According to r2SCAN meta-GGA, Ba3SrTa2O9 in P63/m has a mean Bader basin volume (Ba) of 24.7 Å³, a mean Bader basin volume (Sr) of 16.2 Å³, a mean Bader basin volume (Ta) of 9.2 Å³ and a mean Bader basin volume (O) of 15.5 Å³.
At the r2SCAN meta-GGA level, ScBi$_2$Ba$_3$O$_9$ in P$\bar{3}$m1 shows a mean Bader basin volume (Ba) of 23.2 Å³, a mean Bader basin volume (Bi) of 12.9 Å³, a mean Bader basin volume (Sc) of 8.3 Å³ and a mean Bader basin volume (O) of 14.1 Å³.
At the r2SCAN meta-GGA level, Zn$_4$PdTi$_3$ in Pmmn shows a mean Bader basin volume (Ti) of 13.0 Å³, a mean Bader basin volume (Pd) of 19.2 Å³ and a mean Bader basin volume (Zn) of 15.5 Å³.
According to r²SCAN+rVV10, PaGa$_2$SrI$_8$ in P2/m has a mean Bader basin volume (Sr) of 20.7 Å³, a mean Bader basin volume (Ga) of 24.5 Å³, a mean Bader basin volume (Pa) of 22.6 Å³ and a mean Bader basin volume (I) of 52.2 Å³.
According to r2SCAN meta-GGA, ScPd4Cu in C2/m has a mean Bader basin volume (Sc) of 9.7 Å³, a mean Bader basin volume (Pd) of 17.1 Å³ and a mean Bader basin volume (Cu) of 12.3 Å³.
According to r2SCAN meta-GGA, FeOsTe4 in P2/m has a mean Bader basin volume (Fe) of 12.4 Å³, a mean Bader basin volume (Os) of 19.4 Å³ and a mean Bader basin volume (Te) of 25.5 Å³.
According to r2SCAN meta-GGA, LiPa2Pt3 in C2/m has a mean Bader basin volume (Li) of 3.1 Å³, a mean Bader basin volume (Pa) of 19.7 Å³ and a mean Bader basin volume (Pt) of 24.7 Å³.
At the r²SCAN+rVV10 level, Zn$_2$Sr$_3$Sb$_4$ in C2/m shows a mean Bader basin volume (Sr) of 20.4 Å³, a mean Bader basin volume (Zn) of 18.4 Å³ and a mean Bader basin volume (Sb) of 42.1 Å³.
According to r²SCAN+rVV10, P$_2$O$_3$F$_4$ in Pcca has a mean Bader basin volume (P) of 2.8 Å³, a mean Bader basin volume (O) of 16.5 Å³ and a mean Bader basin volume (F) of 15.4 Å³.
At the r2SCAN meta-GGA level, Mo$_2$LuO$_7$F in P2/c shows a mean Bader basin volume (Lu) of 11.5 Å³, a mean Bader basin volume (Mo) of 9.4 Å³, a mean Bader basin volume (O) of 14.9 Å³ and a mean Bader basin volume (F) of 16.8 Å³.
According to r²SCAN+rVV10, Y$_8$Ge$_3$PTe$_4$ in R$\bar{3}$m has a mean Bader basin volume (Y) of 16.4 Å³, a mean Bader basin volume (Ge) of 35.3 Å³, a mean Bader basin volume (P) of 33.0 Å³ and a mean Bader basin volume (Te) of 40.4 Å³.
According to r2SCAN meta-GGA, Ta$_2$EuRa$_3$O$_9$ in P$\bar{3}$m1 has a mean Bader basin volume (Ra) of 25.7 Å³, a mean Bader basin volume (Eu) of 15.9 Å³, a mean Bader basin volume (Ta) of 9.3 Å³ and a mean Bader basin volume (O) of 13.8 Å³.